DFT results

| Compound | Space group | Method | Band edge's slope at 300 K (valence edge at a fixed lattice) [meV/K] | Band edge's zero point shift (valence edge at a fixed lattice) [meV] | Band edge's shift at 300 K (valence edge at a fixed lattice) [meV] |
|---|---|---|---|---|---|
| Fe3Al2Si3 | P-1 | r2SCAN | 0.08 | 26 | 39 |